* CH<sub>3</sub>CH<sub>2</sub>OH adsorbed on CH<sub>2</sub>CHCH<sub>2</sub>-precovered Ir(111) with 2.9 CH<sub>2</sub>CHCH<sub>2</sub> per nm², simulation cell of 1.03 nm² in the surface plane: optB88-vdW//rev-vdW-DF2 (remark: the same calculation in rev-vdW-DF2 missed its lab check on clean surfaces; it binds differently on the clean surface) change in adsorption energy from the clean surface (positive if weaker) 0.19 eV
* CHOH adsorbate on Rh(111) predosed with 1.3 hfac per square nanometre, 1.57 nm² cell, hfac: hexafluoroacetylacetonate: r2SCAN+rVV10//rev-vdW-DF2 (remark: the same calculation in rev-vdW-DF2 missed its lab check on clean surfaces; the slab's lower magnetic state isn't used; the clean surface's cell may differ in width) change in adsorption energy from the clean surface (positive if weaker) -0.28 eV
* COOH(ads) on Ru(10-15) precovered with cyclopentadienyl (Cp) groups at 1.8 per nm², simulation cell of 1.69 nm² in the surface plane: RPBE//rev-vdW-DF2 (remark: the same calculation in rev-vdW-DF2 missed its lab check on clean surfaces; the clean surface's cell may differ in width) change in adsorption energy from the clean surface (positive if weaker) 0.08 eV
* H<sub>2</sub>/Si-covered δ-Ni<sub>2</sub>Si(100) (b < a < c, Ni-terminated, 13.4 Si/nm²), simulation cell of 1.05 nm² in the surface plane: optB88-vdW//rev-vdW-DF2 (remark: the same calculation in rev-vdW-DF2 missed its lab check on clean surfaces; it binds differently on the clean surface) change in adsorption energy from the clean surface (positive if weaker) 0.42 eV
* Al(C<sub>2</sub>H<sub>5</sub>)<sub>3</sub> adsorbed on Al-terminated γ-TiAl(110) precovered with 17.5 F per nm², simulation cell of 1.37 nm² in the surface plane: rev-vdW-DF2 (remark: this method missed its lab check on clean surfaces; the surface itself rearranges; an adsorbed state may be short-lived; it may split as it lands; the layer has a lower arrangement that the search missed; the search may have missed a lower arrangement of the layer; may include a further rebuilding of the surface; it binds differently on the clean surface) change in adsorption energy from the clean surface (positive if weaker) 0.12 eV
* AlH(CH<sub>3</sub>)<sub>2</sub> adsorbed on an aluminum-terminated Al<sub>3</sub>Ti(110) slab precovered with 6.4 iodine atoms per nm², simulation cell of 1.4 nm² in the surface plane: RPBE//rev-vdW-DF2 (remark: the same calculation in rev-vdW-DF2 missed its lab check on clean surfaces; the surface itself rearranges; the layer rearranges into a lower form than its reference; an adsorbed state may be short-lived; the layer has a lower arrangement that the search missed; it binds differently on the clean surface) change in adsorption energy from the clean surface (positive if weaker) 0.86 eV
* SiHCl3 adsorbed on Co/Si-terminated CoSi(100) precovered with 13.7 Si per nm², 1.17 nm² cell: r2SCAN+rVV10//rev-vdW-DF2 (remark: the same calculation in rev-vdW-DF2 missed its lab check on clean surfaces; a pose with a barely broken bond is lower; an adsorbed state may be short-lived; it may split as it lands; the slab's lower magnetic state isn't used; it binds differently on the clean surface) change in adsorption energy from the clean surface (positive if weaker) 0.83 eV
* MoO2(acac)2 adsorbed on Mo(110) precovered with 1.7 acac per nm², 1.75 nm² cell, acac: acetylacetonate: optB88-vdW//rev-vdW-DF2 (remark: the same calculation in rev-vdW-DF2 missed its lab check on clean surfaces; an adsorbed state may be short-lived; the search may have missed a lower arrangement of the layer) change in adsorption energy from the clean surface (positive if weaker) 0.39 eV